Computed values

[r2SCAN+rVV10] glassy 42.4PbO-40ZrO2-17.6Al2O3 (mol%) (remark: a learned potential made the glass): harmonic heat capacity (500 K) = 0.404 J/(g K), harmonic heat capacity (600 K) = 0.417 J/(g K)
[r2SCAN+rVV10] glassy 51TiO2-49BaO (mol%) (remark: a learned potential made the glass): harmonic heat capacity (500 K) = 0.488 J/(g K), harmonic heat capacity (600 K) = 0.503 J/(g K)
[r2SCAN+rVV10] amorphous Si40Ge28W24Ti8 oxide (remark: a learned potential made the glass): harmonic heat capacity (500 K) = 0.580 J/(g K), harmonic heat capacity (600 K) = 0.611 J/(g K)
[r2SCAN+rVV10] glassy Si0.91Ca0.09O1.586N0.216 (remark: a learned potential made the glass; the cells have voids): harmonic heat capacity (500 K) = 0.955 J/(g K), harmonic heat capacity (600 K) = 1.02 J/(g K)
[r2SCAN+rVV10] glassy Si35In12Te53 (remark: a learned potential made the glass): harmonic heat capacity (100 K) = 0.178 J/(g K), harmonic heat capacity (150 K) = 0.211 J/(g K), harmonic heat capacity (200 K) = 0.231 J/(g K), harmonic heat capacity (250 K) = 0.244 J/(g K), harmonic heat capacity (300 K) = 0.251 J/(g K), harmonic heat capacity (400 K) = 0.260 J/(g K)
[r2SCAN+rVV10] glassy Si0.69Al0.31O0.738N0.738 (remark: a learned potential made the glass): harmonic heat capacity (100 K) = 0.199 J/(g K), harmonic heat capacity (150 K) = 0.358 J/(g K), harmonic heat capacity (200 K) = 0.501 J/(g K), harmonic heat capacity (250 K) = 0.623 J/(g K), harmonic heat capacity (300 K) = 0.725 J/(g K), harmonic heat capacity (400 K) = 0.876 J/(g K)
[r²SCAN] non-crystalline Fe76B14Nb10 (remark: a learned potential made the glass): harmonic heat capacity (100 K) = 0.227 J/(g K), harmonic heat capacity (150 K) = 0.313 J/(g K), harmonic heat capacity (200 K) = 0.363 J/(g K), harmonic heat capacity (250 K) = 0.392 J/(g K), harmonic heat capacity (300 K) = 0.411 J/(g K), harmonic heat capacity (400 K) = 0.433 J/(g K)
[r2SCAN+rVV10] amorphous Ge49Sb19Te32 (remark: a learned potential made the glass): harmonic heat capacity (100 K) = 0.187 J/(g K), harmonic heat capacity (150 K) = 0.216 J/(g K), harmonic heat capacity (200 K) = 0.230 J/(g K), harmonic heat capacity (250 K) = 0.237 J/(g K), harmonic heat capacity (300 K) = 0.241 J/(g K), harmonic heat capacity (400 K) = 0.245 J/(g K)
[r²SCAN] non-crystalline Ni49Fe40Hf11 (remark: a learned potential made the glass): harmonic heat capacity (500 K) = 0.344 J/(g K), harmonic heat capacity (600 K) = 0.346 J/(g K)
[r²SCAN] amorphous Fe56P24B20 (remark: a learned potential made the glass): harmonic heat capacity (500 K) = 0.567 J/(g K), harmonic heat capacity (600 K) = 0.579 J/(g K)
[r2SCAN+rVV10] glassy 66.7HfO2-33.3Lu2O3 (mol%) (remark: a learned potential made the glass): harmonic heat capacity (500 K) = 0.303 J/(g K), harmonic heat capacity (600 K) = 0.312 J/(g K)
[r2SCAN+rVV10] amorphous Ge31Se53Te16 (remark: a learned potential made the glass): harmonic heat capacity (100 K) = 0.204 J/(g K), harmonic heat capacity (150 K) = 0.243 J/(g K), harmonic heat capacity (200 K) = 0.262 J/(g K), harmonic heat capacity (250 K) = 0.273 J/(g K), harmonic heat capacity (300 K) = 0.279 J/(g K), harmonic heat capacity (400 K) = 0.285 J/(g K)
[r²SCAN] non-crystalline Ca54B24Si15Zr7 (remark: a learned potential made the glass): harmonic heat capacity (500 K) = 0.672 J/(g K), harmonic heat capacity (600 K) = 0.684 J/(g K)
[r²SCAN] non-crystalline Ta78Ni22 (remark: a learned potential made the glass; some cells are partly ordered): harmonic heat capacity (100 K) = 0.117 J/(g K), harmonic heat capacity (150 K) = 0.139 J/(g K), harmonic heat capacity (200 K) = 0.148 J/(g K), harmonic heat capacity (250 K) = 0.153 J/(g K), harmonic heat capacity (300 K) = 0.155 J/(g K), harmonic heat capacity (400 K) = 0.158 J/(g K)
[r2SCAN+rVV10] glassy Si0.72Ca0.17Y0.11O1.291N0.323 (remark: a learned potential made the glass): harmonic heat capacity (100 K) = 0.239 J/(g K), harmonic heat capacity (150 K) = 0.377 J/(g K), harmonic heat capacity (200 K) = 0.491 J/(g K), harmonic heat capacity (250 K) = 0.585 J/(g K), harmonic heat capacity (300 K) = 0.662 J/(g K), harmonic heat capacity (400 K) = 0.776 J/(g K)
[r2SCAN+rVV10] glassy 45.5ZnO-13.6B2O3-20.5GeO2-20.5SiO2 (mol%) (remark: a learned potential made the glass): harmonic heat capacity (100 K) = 0.250 J/(g K), harmonic heat capacity (150 K) = 0.361 J/(g K), harmonic heat capacity (200 K) = 0.450 J/(g K), harmonic heat capacity (250 K) = 0.521 J/(g K), harmonic heat capacity (300 K) = 0.579 J/(g K), harmonic heat capacity (400 K) = 0.664 J/(g K)
[r²SCAN] amorphous Co71Ti15B14 (remark: a learned potential made the glass): harmonic heat capacity (500 K) = 0.470 J/(g K), harmonic heat capacity (600 K) = 0.477 J/(g K)
[r2SCAN+rVV10] glassy Si0.61La0.34Al0.05O1.335N0.313 (remark: a learned potential made the glass): harmonic heat capacity (500 K) = 0.597 J/(g K), harmonic heat capacity (600 K) = 0.628 J/(g K)
[r2SCAN+rVV10] amorphous Si58Al42 oxide (remark: a learned potential made the glass): harmonic heat capacity (500 K) = 0.987 J/(g K), harmonic heat capacity (600 K) = 1.05 J/(g K)
[r2SCAN+rVV10] glassy Ge32Sb29Te29Se10 (remark: a learned potential made the glass): harmonic heat capacity (500 K) = 0.238 J/(g K), harmonic heat capacity (600 K) = 0.239 J/(g K)
[r2SCAN+rVV10] glassy Sb5Se87Te8 (remark: a learned potential made the glass): harmonic heat capacity (100 K) = 0.220 J/(g K), harmonic heat capacity (150 K) = 0.253 J/(g K), harmonic heat capacity (200 K) = 0.269 J/(g K), harmonic heat capacity (250 K) = 0.277 J/(g K), harmonic heat capacity (300 K) = 0.282 J/(g K), harmonic heat capacity (400 K) = 0.286 J/(g K)
[r2SCAN+rVV10] glassy Si0.53B0.25Sr0.22O0.793N0.574 (remark: a learned potential made the glass): harmonic heat capacity (100 K) = 0.234 J/(g K), harmonic heat capacity (150 K) = 0.355 J/(g K), harmonic heat capacity (200 K) = 0.458 J/(g K), harmonic heat capacity (250 K) = 0.545 J/(g K), harmonic heat capacity (300 K) = 0.618 J/(g K), harmonic heat capacity (400 K) = 0.730 J/(g K)
[r²SCAN] amorphous Co35Fe30P23Si12 (remark: a learned potential made the glass): harmonic heat capacity (500 K) = 0.497 J/(g K), harmonic heat capacity (600 K) = 0.504 J/(g K)
[r2SCAN+rVV10] amorphous Ta73Ti19Zr8 oxide (remark: a learned potential made the glass): harmonic heat capacity (100 K) = 0.138 J/(g K), harmonic heat capacity (150 K) = 0.206 J/(g K), harmonic heat capacity (200 K) = 0.259 J/(g K), harmonic heat capacity (250 K) = 0.300 J/(g K), harmonic heat capacity (300 K) = 0.331 J/(g K), harmonic heat capacity (400 K) = 0.371 J/(g K)